According to transition-state theory on ωB97M-V//r2SCAN+rVV10, the reaction [C4H12NSi]* + Mo(cht)(CO)3 → [C4H12NSi]Mo(cht)(CO)2* + CO (Mo(cht)(CO)3 = tricarbonyl(cycloheptatriene)molybdenum) at a full inhibitor layer of bis(dimethylamino)dimethylsilane (bound by SiMe2(NMe2)2 + H* → SiC4H12N* + C2H7N; 2.1 per nm²) on amorphous SiO2 with 4.1 OH per 100 Å² of surface (cell footprint 1.45 nm², gas pressure set to 10 Pa) (remark: not checked against measurements; from a constrained structure, not a true saddle; one patch of a glass that a learned potential made; the reference layer relaxed to a lower form; the slab has a lower form; with estimated vibrations) has an activation energy for reaction out of the adsorbed state from the Arrhenius equation at 250 °C of 1.23 eV, a base-10 logarithm of the unimolecular rate constant from the adsorbed state in s⁻¹ at 250 °C of 0.7, a decadic logarithm of the reverse reaction rate constant, k in s⁻¹, at 250 °C of 9.9 and a log10 of the reactive sticking probability at 250 °C of -9.4.

At the transition-state theory on ωB97M-V//r2SCAN+rVV10 level, the reaction N-H* + RuCp2 → N-Ru(C5H5)* + CpH (RuCp2 = bis(cyclopentadienyl)ruthenium) at a full inhibitor layer of acetylacetone (enol) (bound by Hacac + NH2* → C5H7O2* + NH3; 3.4 per nm²) on amorphous Si3N4 with 4.3 NH2 and 4.3 NH per nm² (1.16 nm² cell, gas at 10 Pa) (remark: not checked against measurements; from a constrained structure, not a true saddle; its edge-sharing tetrahedra may be unusually reactive; one patch of a glass that a learned potential made; the slab has a lower form; with estimated vibrations) shows an activation energy for reaction out of the adsorbed state from the Arrhenius equation at 250 °C of 6.44 eV, a base-10 logarithm of the unimolecular rate constant from the adsorbed state in s⁻¹ at 250 °C of -50.3 and a log10 of the reactive sticking probability at 250 °C of -60.7.

According to transition-state theory on r2SCAN+rVV10, the reaction C4H9S* + H2O → BuSH + OH* at a full inhibitor layer of butanethiol (bound by BuSH + OH* → C4H9S* + H2O; 3.3 per nm²) on amorphous HfO2 with 6.7 OH per nm² (1.19 nm² cell, gas at 10 Pa) (remark: this method missed its lab check on layers' densities and losses; an upper limit; from a constrained structure, not a true saddle; one patch of a glass that a learned potential made; with estimated vibrations) has an activation energy for reaction out of the adsorbed state from the Arrhenius equation at 250 °C of 0.93 eV, a log₁₀ of the Arrhenius prefactor for the surface reaction starting from the adsorbed state, in s⁻¹, at 250 °C of 14.9, a base-10 logarithm of the unimolecular rate constant from the adsorbed state in s⁻¹ at 250 °C of 5.9 and a log10 of the reactive sticking probability at 250 °C of -4.5.

According to transition-state theory on rev-vdW-DF2//r2SCAN+rVV10, the reaction Ru(dmpd)2 → C14H21Ru* + H* (by C-H scission; Ru(dmpd)2 = bis(2,4-dimethylpentadienyl)ruthenium) at a full inhibitor layer of (dimethylamino)trimethylsilane (bound by SiMe3(NMe2) → SiC5H14N* + ½ H2; 1.9 per nm²) on clean Ru(0001) (cell footprint 1.57 nm², gas pressure set to 10 Pa) (remark: not checked against measurements; an unconfirmed saddle; the inhibitors move aside, over an unknown barrier; with estimated vibrations) has an activation energy for reaction out of the adsorbed state from the Arrhenius equation at 250 °C of 0.79 eV, a base-10 logarithm of the unimolecular rate constant from the adsorbed state in s⁻¹ at 250 °C of 4.7, a decadic logarithm of the reverse reaction rate constant, k in s⁻¹, at 250 °C of 5.8 and a log10 of the reactive sticking probability at 250 °C of -13.9.

According to transition-state theory on r2SCAN+rVV10, the reaction Hf(NMe2)4 → C8H23HfN4* + H* (by C-H scission; Hf(NMe2)4 = tetrakis(dimethylamido)hafnium) at a full inhibitor layer of acetylacetone (enol) (bound by Hacac → C5H7O2* + ½ H2; 2.7 per nm²), less one molecule per cell, on clean W(110) (cell footprint 1.48 nm², gas pressure set to 10 Pa) (remark: not checked against measurements; with estimated vibrations) has an activation energy for reaction out of the adsorbed state from the Arrhenius equation at 250 °C of 0.21 eV, a log₁₀ of the Arrhenius prefactor for the surface reaction starting from the adsorbed state, in s⁻¹, at 250 °C of 8.5, a base-10 logarithm of the unimolecular rate constant from the adsorbed state in s⁻¹ at 250 °C of 6.5, a decadic logarithm of the reverse reaction rate constant, k in s⁻¹, at 250 °C of 3.4 and a log10 of the reactive sticking probability at 250 °C of -4.8.

At the transition-state theory on optB88-vdW//r2SCAN+rVV10 level, the reaction O-H* + HfCl4 → O-HfCl3* + HCl at a full inhibitor layer of ethanol (bound by EtOH + OH* → C2H5O* + H2O; 5.4 per nm²), less one molecule per cell, on amorphous Al2O3 with 7.2 OH per 100 Å² of surface (cell footprint 1.11 nm², gas pressure set to 10 Pa) (remark: not checked against measurements; one patch of a glass that a learned potential made; the slab has a lower form; with estimated vibrations) shows an activation energy for reaction out of the adsorbed state from the Arrhenius equation at 250 °C of 0.98 eV, a base-10 logarithm of the unimolecular rate constant from the adsorbed state in s⁻¹ at 250 °C of 3.7, a decadic logarithm of the reverse reaction rate constant, k in s⁻¹, at 250 °C of 11.9 and a log10 of the reactive sticking probability at 250 °C of -0.1.

At the transition-state theory on optB88-vdW//r2SCAN+rVV10 level, the reaction [C4H10O3Si]H* + Ru(EtCp)2 → [C4H10O3Si]Ru(EtCp)* + EtCpH (Ru(EtCp)2 = bis(ethylcyclopentadienyl)ruthenium) at a full inhibitor layer of butyltrihydroxysilane (bound by Si(nBu)(OH)3 → SiC4H11O3* + ½ H2; 5.6 per nm²), less one molecule per cell, on bare TiN(100) (1.78 nm² cell, gas at 10 Pa) (remark: not checked against measurements; from a constrained structure, not a true saddle; with estimated vibrations) shows an activation energy for reaction out of the adsorbed state from the Arrhenius equation at 250 °C of 5.94 eV, a base-10 logarithm of the unimolecular rate constant from the adsorbed state in s⁻¹ at 250 °C of -43.7 and a log10 of the reactive sticking probability at 250 °C of -54.7.

According to transition-state theory on optB88-vdW//r2SCAN+rVV10, the reaction Mo(CO)6 → Mo(CO)5* + CO* at a full inhibitor layer of trimethylamine (bound by NMe3 → C3H8N* + ½ H2; 3.3 per nm²) on bare Mo(110) (1.54 nm² cell, gas at 10 Pa) (remark: not checked against measurements; from a constrained structure, not a true saddle; the rate leaves out the wait in a deeper state, so may be far too fast; the top may be a constrained point on the way into the layer; with estimated vibrations) has an activation energy for reaction out of the adsorbed state from the Arrhenius equation at 250 °C of 0.43 eV, a base-10 logarithm of the unimolecular rate constant from the adsorbed state in s⁻¹ at 250 °C of 6.6, a decadic logarithm of the reverse reaction rate constant, k in s⁻¹, at 250 °C of -4.6 and a log10 of the reactive sticking probability at 250 °C of -4.4.